AM05 predicts that Br1 K1 La1 N1 (No. 160) has a C33 of 70.32 GPa, a C44 of 18.18 GPa, a Voigt-Reuss-Hill Poisson ratio ν_VRH of 0.288, a polycrystalline longitudinal elastic wave velocity vl of 4.018 km/s, a transverse wave speed cT in a polycrystalline solid of 2.192 km/s and an elastic-constant Debye temperature TD of 247.9 K.